DFT results

Crystal & Case & Functional & Remark & Segregation energy from a substitutional site in bulk WSi2 (negative if bound) (most stable site) [eV] \\
\hline
C11b WSi$_{2}$ with B substituted on Si sites at the (103)[010] symmetric tilt grain boundary & one solute atom per 1.00 nm² & RPBE & not checked against measurements & -0.25 \\